Simulation summary

Rh2Al3 (P-3m1)
functional: HSE06 hybrid DFT
mean density of states in a window of roughly ±0.2 eV centred on EF: 0.475 states/eV per atom

Ca8N4Se (F-43m)
functional: DFT (PBEsol)
remark: doubtful
mean high-frequency relative permittivity: 9.963
static refractive index n(0) averaged over directions: 3.156

V3Ge (P4/mmm)
functional: HSE06 hybrid DFT
formation enthalpy: -0.39 eV/atom
experiment: V3Ge (cubic, Pm-3n): formation enthalpy = -141.2 kJ/mol (298 K)

MgBeZn2Te4 (R3m)
functional: r2SCAN0
theoretical minimum direct band gap: 3.576 eV

Na2BaS2 (I4/mmm)
functional: rSCAN
reciprocal of the direction-averaged inverse hole effective mass: 0.758 m0

LaFBr2 (P6_3/mmc), -1.5% [11-20] uniaxial strain
functional: r2SCAN+D3(BJ)
energy relative to the unstrained structure: 1.442 meV/atom
uniaxial tensile stress (negative in compression): -1.152 GPa

TaCu2Al3 (P4/mmm), on the lattice of TaCu2Zn3
functional: WC
mean density of states in a window of roughly ±0.2 eV centred on EF: 0.351 states/eV per atom

InSn (P4/mmm), at a pressure of 4 GPa
functional: HSE06 hybrid DFT
atomic volume: 25.3 Å³ per atom

Hg3Se2Te (Imm2)
functional: r2SCAN meta-GGA
formation enthalpy: -0.23 eV/atom

YScGa2O4Se2 (I4mm)
functional: r2SCAN meta-GGA
atomic volume: 15.8 Å³ per atom

CaSrMgMoO6 (F-43m)
functional: DFT-LDA
remark: doubtful
reciprocal of the direction-averaged inverse hole effective mass: 1.263 m0

PdO2F2 (P-1)
functional: rVV10
isotropic shear modulus μ (Hill approximation): 16.92 GPa
Young's modulus (Voigt–Reuss–Hill average): 43.51 GPa
isotropic Poisson ratio (VRH): 0.286

LuAlNb2O8 (Cm)
functional: DFT (PBEsol)
remark: without LO-TO splitting
highest-frequency Γ mode without LO–TO splitting: 899 cm⁻¹

AlB2N3 (P-4m2), at a pressure of 3 GPa
functional: r2SCAN meta-GGA
atomic volume: 7.2 Å³ per atom

L12 Fe3Ga, (001) plane strained biaxially by +2%
functional: HSE03
remark: without LO-TO splitting
highest-frequency Γ mode without LO–TO splitting: 292 cm⁻¹

InAl3P2As2 (R3m)
functional: r2SCAN meta-GGA
static εr: 10.6

ordered Ga0.8In0.2As (I-4m2)
functional: HSE06 hybrid DFT
remark: without LO-TO splitting
highest-frequency Γ mode without LO–TO splitting: 277 cm⁻¹

CsAuC2 (P4/mmm)
functional: PBEsol+D3(BJ)
formation enthalpy: 0.36 eV/atom

alpha-Li2O, (110) plane strained biaxially by +2.4%
functional: AM05
theoretical E_gap: 4.78 eV
experiment: unstrained Li2O (Fm-3m): band gap = 8.0 eV (single crystal)

Pt4AgTiCu4 (Pmmm), (100) plane strained biaxially by -3%
functional: CHGNet 0.3.0 (machine-learned potential)
energy relative to the unstrained structure: 12.49 meV/atom
mean biaxial stress (tension positive): -4.406 GPa

L10 VIr (P4/mmm), [110], [001] shear strain component = +1.8%
functional: HSE06 hybrid DFT
theoretical E_gap: 0.00 eV

AuIn2Sn2Sb (R-3m)
functional: HSE06 hybrid DFT
theoretical E_gap: 0.00 eV

Sr3Lu4O9 (R32)
functional: DFT (PBEsol)
reciprocal of the direction-averaged inverse hole effective mass: 0.965 m0
isotropic shear modulus μ (Hill approximation): 55.92 GPa
Young's modulus (Voigt–Reuss–Hill average): 145.9 GPa
single-crystal elastic constant C11: 216.1 GPa
single-crystal elastic constant C12: 101.2 GPa

Zr2TaN3 (Immm)
functional: DFT-LDA
mean density of states in a window of roughly ±0.2 eV centred on EF: 0.354 states/eV per atom